Computed values

When Na at the Cd position complexed with Cl at the Te position in zinc-blende CdTe (charge 0, C3v symmetry, atom: the defect's Na, with 1 Cl and 3 Te as neighbours) is calculated with DFT-r2SCAN (remark: the cell may be too small), the single-atom (Einstein) wavenumber (stiffest axis, with all other atoms held) is 185 cm-1, the single-atom (Einstein) wavenumber (middle axis, with all other atoms held) is 146 cm-1 and the single-atom (Einstein) wavenumber (softest axis, with all other atoms held) is 145 cm-1.